Simulation summary

Formula; Symmetry; Case; Theory; Calculated band gap [eV]; experimental value
Nb2MoZn; P4/mmm; -; optB86b-vdW; 0.00; -
Hf2N; P-3m1; -; HSE06; 0.00; -
ordered Sn0.5Si0.5O2; P6_3mc, no. 186; -; HSE06; 5.02; -
BaRh2In5; Immm; -; HSE06; 0.00; -
(0001) HoOF surface; R-3m, no. 166; 6.3 Å thick; HSEsol; 5.80; -
Nb2Mn3Ge; P63/mmc; -; PBEsol+SOC; 0.00; -
(001) B-type Y2O3 surface; -; 5.6 Å thick; r2SCAN+rVV10; 1.51; bulk Y2O3 (Ia-3): band gap 5.6 eV (approximate value)
Sc5SeS5; P-1; (010) surface, 5.5 Å film; HSE06; 0.00; -
(110) HfTiMoNi surface; F-43m, no. 216; 6.6 Å thick; HISS; 0.00; -
MnFe2Ni; I4/mmm, no. 139; -; r2SCAN; 0.00; -
LaIrZn; P-6m2; (11-20) surface, 8.6 Å film; HSE06; 0.00; -
YSbS3; P21/m; (010) surface, 8.1 Å film; HISS; 2.60; -
(110) Co2Cu5 surface; I4/mmm, no. 139; 8.8 Å thick; r2SCAN; 0.00; -
V6MoMn; P4/mmm, no. 123; -; HSE06; 0.00; -
(110) Ba2MgSO6 surface; Fm-3m, no. 225; 5.5 Å thick; r2SCAN; 1.99; -
(110) MgRhCuSn surface; F-43m, no. 216; 11.1 Å thick; LDA; 0.00; -